DFT results

| crystal | case | method | remark | infrared intensity (per cell, field normal to the surface) [km/mol] |
|---|---|---|---|---|
| H-terminated Si(111) (apart from the reaction site) | band of the symmetric Si-H stretch of SiH3 bonded to Si (one mode per cell) at the reacting site after the step Si2H6(g) → Si2H5* + H* (at two neighbouring top atoms (bare Si and bare Si)), 1.2 nm² cell | rev-vdW-DF2 | not checked against measurements; the product may have lower forms | 38 |
| InGaZnO₄ (amorphous, surface OH: 6.9 nm⁻²) | band of the O-H stretch of weakly hydrogen-bonded OH bonded to Ga (one mode per cell) at the reacting site before the step O-H* + AlMe3 → O-AlMe2* + CH4, 1.2 nm² cell | DFT-PBEsol | not checked against measurements; one small patch, and a learned potential made the glass | 0.0 |
| (101̄0) surface of AlN with one NH₂ group bonded to each outermost aluminum and one hydrogen atom to each outermost nitrogen | band of the scissor of NH2 bonded to Hf (mixed with the scissor of NH2 bonded to Al; 3 modes per cell) at the reacting site before the step N-H* + N-Hf(NH2)3* → (N)2Hf(NH2)2* + NH3 (earlier: HfCl4 binds at N-H and loses Cl as HCl, then NH3 replaces the grafted group's Cl with NH2, releasing HCl (three times)), 0.9 nm² cell | DFT-PBEsol | not checked against measurements; another conformer than in r2SCAN+rVV10 | 22 |
| hydroxylated (101) face of α-cristobalite SiO₂ with 4.9 OH nm⁻² present as single silanols | band of the Hf-N stretch of N bonded to two C and Hf (mixed with the rock of CH3 bonded to N; symmetric N-C stretch of CH3 bonded to N; one mode per cell) at the reacting site after the step O-H* + HfCp(NMe2)3 → O-Hf(NMe2)3* + CpH, 1.6 nm² cell | r2SCAN+rVV10 | not checked against measurements; the product may have lower forms | 8.7 |
| Al₂O₃ (amorphous, surface OH: 7.2 nm⁻²) | band of the O-H stretch of hydrogen-bonded OH bonded to two Al (the lower in wavenumber of 2 such; one mode per cell) at the reacting site before the step O-H* + HfCl4 → O-HfCl3* + HCl, 1.1 nm² cell | r2SCAN+rVV10 | not checked against measurements; one small patch, and a learned potential made the glass; other bonds also changed, which the equation doesn't show | 51 |
| β-Si3N4(0001) with 6.0 NH2 and 6.0 NH per nm² | band of the bend of NH bonded to two Si (the lower in wavenumber of 2 such; 3 modes per cell) at the reacting site before the step N-H* + HfI4 → N-HfI3* + HI, 1.5 nm² cell | r2SCAN+rVV10 | not checked against measurements | 0.5 |
| bare Mo(110) | band of the rock of CH3 bonded to three Mo (the higher in wavenumber of 2 such; one mode per cell) at the reacting site after the step InMe3 → InMe2* + Me*, 1.1 nm² cell | r2SCAN+rVV10 | not checked against measurements; the product may have lower forms | 0.0 |
| hydroxylated monoclinic HfO₂(1̄11) slab carrying 2.3 bridging and 2.3 terminal OH groups per square nanometer | band of the Mo-O stretch of O bonded to three Hf and Mo (mixed with the symmetric Mo-F stretch of F bonded to Hf and Mo; one mode per cell) at the reacting site after the step O-H* + MoF6 → O-MoF5* + HF, 1.3 nm² cell | rev-vdW-DF2 | not checked against measurements; other bonds also changed, which the equation doesn't show; the product may have lower forms | 150 |
| clean Ir(111) | band of the scissor of CH2 bonded to C and Ir (2 modes per cell) at the reacting site after the step ZnEt* → Zn* + Et* (earlier: ZnEt2 dissociates at its bond to Et), 1.0 nm² cell | rev-vdW-DF2 | not checked against measurements; the product may have lower forms | 1.9 |